First-principles data

[r²SCAN] AsPO5 (P2_12_12_1): pressure derivative of the band gap = 121 meV/GPa, calculated volume deformation potential of the band gap aV = -13.7 eV, bulk modulus = 113 GPa
[r2SCAN+U+rVV10] CuSn(NH3)2(OH)6 (P-1): number of electrons in occupied 5s states per Sn atom = 0.7, mean energy of the filled tin 5s states measured from the valence band edge = -7.22 eV, number of electrons in occupied 5p states per Sn atom = 1.0, mean energy of the filled tin 5p states measured from the valence band edge = -4.60 eV, number of electrons in occupied 2p states per O atom = 5.1, mean energy of the filled oxygen 2p states measured from the valence band edge = -3.10 eV
[r2SCAN+rVV10] C18H10Cd2N4O12 (C2/m) (remark: elastically unstable): elastic modulus c44 = -2.2 GPa, elastic modulus c55 = 12.3 GPa, elastic modulus c66 = 1.9 GPa, elastic modulus c15 = -1.3 GPa, elastic modulus c25 = -4.2 GPa, elastic modulus c35 = -0.9 GPa
[r²SCAN] Ho3AlC (Pm-3m): cell volume per atom = 23 Å³ per atom
[r2SCAN + SOC] C18H10N2SSe (Pmn2_1): r2SCAN band gap with spin-orbit coupling = 2.24 eV
[r²SCAN] SrGa4Al3 (P4/mmm): hyperbolic bandwidth = 0.00 eV, average interband ε₂ between 800 and 2500 nm = 42
[r²SCAN] Hf3AuC (Pm-3m): interband contribution to ε2 at 3 eV = 18, interband contribution to ε2 at 5 eV = 10
[r²SCAN] YMgTiS4 (Imma): number of electrons in occupied 4d states per Y atom = 1.8, number of electrons in occupied 3d states per Ti atom = 2.6, mean energy of the filled titanium 3d states measured from the valence band edge = -2.52 eV, number of electrons in occupied 3p states per S atom = 4.9, mean energy of the filled sulfur 3p states measured from the valence band edge = -3.41 eV
[r2SCAN shifted to the HSE06 gap] TlPaNpO6 (Imma): refractive index na at 589 nm = 2.10, refractive index nb at 589 nm = 2.06, refractive index n in the crystallographic c direction at λ = 589 nm = 2.10
[r2SCAN+rVV10] Rb4At3Br (Cmmm): hole effective mass along the c axis = 1.2 m0, b-axis hole effective mass = 9.4 m0, hole effective mass along [100] = 12 m0
[r2SCAN+rVV10 shifted to the HSE06 gap] Tl3Bi2ScTe6 (C2/m): refractive index extrapolated to infinite wavelength = 4.09, ε∞ = 16.7, index of refraction n for 589 nm light = 6.68, long-wavelength Δn = 0.010, Δn at 589 nm = 0.877, direct absorption onset at α = 1 μm⁻¹ = 1.38 eV
[r2SCAN + SOC] zinc selenide (R3m): valence-band split-off energy = 0.37 eV, valence-band spin-splitting energy = 0.00 meV, SOC-induced conduction-band spin splitting = 0.00 meV